Computed values

Calculations on a complex of a substitutional F impurity at the O site and an O-site vacancy (F_O–V_O) in alpha-quartz SiO2 (total magnetic moment 1 μB for q = +2 and 0 μB for q = +1, metastable configuration at q = +1) with r2SCAN (remark: one charge is never the lowest (negative U); the pair isn't bound at some charges; such energies were too low in their lab check) yield a vertical transition energy for radiative electron capture, initial charge state +2 of 3.12 eV, a vertical photoionization energy for electron emission from charge state +1 of 6.53 eV, a vertical emission energy for radiative hole capture at charge state +1 of 0.08 eV and a vertical photoionization energy for hole emission from charge state +2 of 3.49 eV.
With HSE06, we obtain for Mg on Ti's site in anatase TiO2 (I41/amd) (net spin 2 μB at charge +2 and 1 μB at charge +1) (remark: the same atoms are lower as another defect; such energies were too low in their lab check) a vertical transition energy for radiative electron capture, initial charge state +2 of 1.65 eV.
Calculations on a complex of an O-site vacancy and an O-site vacancy (V_O–V_O) in HfZrO4 (Pc, no. 7) (two O sites: 2 Hf + 1 Zr at d̄ = 2.11 Å, and 2 Hf + 2 Zr at d̄ = 2.19 Å, M = 1 μB (q = +3), 0 μB (q = +2), metastable at q = +3) with r2SCAN (remark: one charge is never the lowest (negative U); the pair isn't bound at some charges; such energies were too low in their lab check) yield a vertical transition energy for radiative electron capture, initial charge state +3 of 0.77 eV and a vertical photoionization energy for electron emission from charge state +2 of 2.59 eV.
With DD-r2SCAN, we obtain for C on La's site in hexagonal La2O3 (P-3m1) (net spin 0 μB at charge +1 and 1 μB at charge 0) (remark: one charge is never the lowest (negative U); the host also self-traps holes; such values missed their lab check) a vertical emission energy for radiative hole capture at charge state 0 of 4.06 eV.